Computed values

Task: estimate the r²SCAN result for Ba2CeMnO6 (Fm-3m).
Answer: magnetisation 0.00 T

Task: estimate the r²SCAN+U result for VO (Pmmn).
Answer: magnetisation 0.00 T and lead of parallel spins over the best other order -329.4 meV per magnetic atom